First-principles data

| Compound | Symmetry | System | Theory | Remark | E$_{f}$ [eV] |
|---|---|---|---|---|---|
| ordered W$_{0.75}$Mo$_{0.25}$STe | Pm | neutral Vac$_{W}$ (next to 2 Mo, 1 S and 5 Te), 24-atom cell, from the pure elements | PET-OMat-S (machine-learned potential) | doubtful: it includes the strain energy of another functional's geometry | 1.70 |
| C15 CaAl2 | Fd-3m | neutral N interstitial, 24-atom cell, Ca-rich | r2SCAN meta-GGA | doubtful | -0.90 |
| Bi2TiWO8 | C2 | neutral O vacancy (site 3 of 4), 24-atom cell, from the pure elements | r²SCAN+rVV10 | doubtful: it includes the strain energy of another functional's geometry | 4.78 |
| ordered Si$_{0.5}$Ge$_{2.5}$N$_{4}$ | I-4 | neutral O$_{i}$, 28-atom cell, from the pure elements | MACE-MPA-0 (machine-learned potential) | - | 1.23 |
| ordered Ta$_{1.5}$Nb$_{0.5}$O$_{5}$ | Pm | neutral Nb$_{Ta}$ (site 3 of 3), 28-atom cell, from the pure elements | MACE-MPA-0 (machine-learned potential) | - | 1.15 |
| hcp Y | P6$_{3}$/mmc | neutral H$_{i}$, 36-atom cell, from the pure elements | DFT (PBEsol) | - | -1.08 |
| LaNb$_{2}$O$_{8}$Y | C2 | neutral Vac$_{Nb}$ (site 2 of 2), 24-atom cell, from the pure elements | DFT (PBE) | - | 16.67 |
| Mo$_{3}$NbS$_{4}$Se$_{4}$ | Pm | neutral Vac$_{S}$ (site 1 of 4), 24-atom cell, from the pure elements | optB88-vdW | doubtful: it includes the strain energy of another functional's geometry | 2.84 |
| B19 PtTi | Pmma | neutral Vac$_{Pt}$, 32-atom cell, Ti-rich | DFT (PBEsol) | - | 1.45 |
| SnSi5C6 | P3m1 | neutral Sn-on-Si antisite (site 4 of 5), 48-atom cell, from the pure elements | PBE+D3 | doubtful: it includes the strain energy of another functional's geometry | 2.62 |
| 4H-SZn | - | neutral Vac$_{Zn}$ (site 2 of 2), 32-atom cell, Zn-rich | DFT (PBEsol) | - | 4.05 |
| ordered Ga$_{0.5}$Al$_{0.5}$P | P3m1 | neutral Vac$_{Ga}$ (site 2 of 3), 36-atom cell, from the pure elements | PET-OMAD-S (machine-learned potential) | - | 4.48 |